AmHgFrSe3 in Cmcm, no. 63
functional: r2SCAN+rVV10
magnetic moment per atom: 1.0 μB per atom

Cs2LiYbI6 in Fm-3m
functional: r2SCAN+rVV10
magnetic moment per atom: 0.1 μB per atom

MnMo5V6 in Immm, no. 71
functional: r2SCAN
magnetic moment per atom: 0.0 μB per atom

Sc4Si2C in C2/m, no. 12
functional: r2SCAN
magnetic moment per atom: 0.3 μB per atom

RuPd3Pt12 in P4/mmm
functional: r2SCAN
magnetic moment per atom: 0.3 μB per atom

CsWBr6 in C2/c
functional: r2SCAN+U+rVV10
magnetic moment per atom: 0.0 μB per atom

LaZrFe2Ge2C in Cm
functional: r2SCAN
magnetic moment per atom: 0.0 μB per atom

Ni2Sc5Ge in I4/mcm, no. 140
functional: r2SCAN
magnetic moment per atom: 0.0 μB per atom

Co5Ti4Y in P4/mmm, no. 123
functional: r2SCAN
magnetic moment per atom: 0.4 μB per atom

Ir9FeZr2 in P4/mmm, no. 123
functional: r2SCAN
magnetic moment per atom: 0.3 μB per atom

CoCa5O6 in C2/m, no. 12
functional: r2SCAN+U
magnetic moment per atom: 0.2 μB per atom

Sc3NiI3 in P2_1/m, no. 11
functional: r2SCAN+rVV10
magnetic moment per atom: 0.0 μB per atom